{"compound": "ZnSiN2", "space_group": "R3m", "system": "(0001) biaxial strain, ε = -1.5%", "method": "PBE+D3(BJ)", "calculated band gap [eV]": 0.83}
{"compound": "ordered Nb0.5Ta0.5W", "space_group": "Cmm2", "method": "DFT-PBE", "calculated band gap [eV]": 0.00}
{"compound": "zincblende CdTe", "system": "+1% (001) biaxial strain, out-of-plane dimension fixed", "method": "DFT-PBEsol", "calculated band gap [eV]": 0.54, "experimental value": "unstrained CdTe (cubic, F-43m): band gap = 1.44 eV (direct)"}
{"compound": "L12 Ni3Si", "system": "-2.4% strain applied along the [110] axis", "method": "DFT (LDA)", "calculated band gap [eV]": 0.00, "experimental value": "unstrained Ni3Si (Pm-3m): band gap = 0 eV (metallic, no gap)"}
{"compound": "B2 RuZr", "method": "LAK", "calculated band gap [eV]": 0.00}
{"compound": "ordered Mg0.5Zn0.5O", "space_group": "R-3m", "method": "PBE0@PBE", "calculated band gap [eV]": 5.18, "experimental value": "Mg0.5Zn0.5O (alloy): band gap = 4.5 eV (film, metastable solid solution)"}
{"compound": "Hf2VB6", "space_group": "R-3m", "method": "DFT-PBEsol", "calculated band gap [eV]": 0.00}
{"compound": "ordered Nb0.5Ta0.5Mo", "space_group": "Fm-3m", "system": "fixed NbWMo2 cell", "method": "LAK", "calculated band gap [eV]": 0.00}